Computed values

AgAl$_{7}$ (R$\bar{3}$m), (11$\bar{2}$0) facet, 7.2 Å thick layer by DFT (LDA) (remark: doubtful: it includes the strain energy of another functional's geometry) => surface energy 1.12 J/m²
YSc$_{2}$Pd$_{4}$In (R$\bar{3}$m) by DFT (LDA) => density of states within about 0.2 eV of the Fermi level 0.576 states/eV per atom
Mg$_{2}$Pd (I4/mcm), (1 0 1) facet, 8.4 Å thick layer by DFT-r2SCAN => density of states within about 0.2 eV of the Fermi level 0.358 states/eV per atom
monoclinic Mo₂SSeTe₂ (C2/m) by rev-vdW-DF2 => volume 22.2 Å³ per atom